DFT results

We ran vdW-DF3-opt2 on ordered TaNbVAs$_{0.5}$P$_{2.5}$ (Cm) (remark: doubtful: it includes the strain energy of another functional's geometry) and found that its mixing energy relative to Ta$_2$Nb$_4$AsP$_5$ and Ta$_2$V$_4$AsP$_5$ in the Cm structure is 13.22 meV atom⁻¹.